Simulation summary

When a sheet of HfSeTe (+3% biaxial strain in its plane) is calculated with GGA-PBEsol, the mean in-plane stress, positive in tension is 1.649 N/m. When NiPd<sub>2</sub>PtSi<sub>4</sub> in Pm, no. 6 is calculated with GGA-PBEsol, the lattice constant a is 5.455 Å, the lattice constant b is 3.471 Å, the lattice constant c is 5.907 Å, the density is 8.594 g/cm³, the mean distance to the nearest neighbour is 2.373 Å and the β of the conventional cell is 90.25 °.